First-principles data

r2SCAN+rVV10 gives CrKTe3 (Cmcm) a density of 5.07 g/cm3, a decomposition energy ΔEd (compound minus competing phases) of 40 meV atom⁻¹, a cohesive energy of 3.06 eV/atom and a Fermi-level density of states of 0.26 per eV per atom.